Within DFT-PBEsol, AgCd2GaTe4 [Pm] is found to have a cell volume per atom of 32.1 Å³/atom.
Ca4Mg2Co3Rh [C2] was studied in HISS (remark: doubtful), where its cell volume per atom equals 23.8 Å³/atom.
Within DFT (r2SCAN), orthorhombic Ir$_3$Mo$_2$Si$_4$ [No. 44] is found to have a cell volume per atom of 16.1 Å³/atom.
Within MACE-MPA-0 (machine-learned potential), RuCoCu2Al6 [P3m1] is found to have a cell volume per atom of 14.8 Å³/atom.
Within MACE-MPA-0 (machine-learned potential), Zr2Ni2GaSb [I-42d] is found to have a cell volume per atom of 18.3 Å³/atom.
Within PET-OMat-S (machine-learned potential), monoclinic Al$_2$Hg$_4$Cu$_2$TeSe$_7$ [No. 6] is found to have a cell volume per atom of 26.9 Å³/atom.
TiRhSi [Pnma] was studied in DFT-PBEsol, where its cell volume per atom equals 14.1 Å³/atom.
Within DFT-PBEsol, monoclinic Cr$_2$Sc$_2$CSi$_2$ [No. 12] is found to have a cell volume per atom of 13.9 Å³/atom.
Within DFT (LDA), triclinic CuClI [No. 2] is found to have a cell volume per atom of 23.8 Å³/atom.
Within DFT (r2SCAN), La4YSe5 [I4/mmm] is found to have a cell volume per atom of 27.6 Å³/atom.
CoNi2Cu2 [I4mm] was studied in EAM (force field), where its cell volume per atom equals 11.3 Å³/atom.
monoclinic RhCa$_2$F$_8$ [No. 12] was studied in hybrid DFT (HSE06), where its cell volume per atom equals 13.6 Å³/atom.